Computed values

TiGeO2 in Pmmn by r²SCAN+U -> density 4.64 g/cm³, energy above competing phases 236 meV/atom, states at Fermi level 0.19 per eV per atom
La2MnCd2P4 in P63/mmc by r2SCAN -> density 5.14 g/cm³, energy above competing phases 39 meV/atom, cohesive energy 3.93 eV/atom
Ra₃SrV₂W₂O₁₂ in R3̄, rhombohedral by r²SCANh -> density 8.47 g/cm³, energy above competing phases 49 meV/atom
Y2Cu2MgS5 in P21/c by r²SCAN+rVV10 -> density 4.39 g/cm³, energy above competing phases 48 meV/atom, cohesive energy 5.01 eV/atom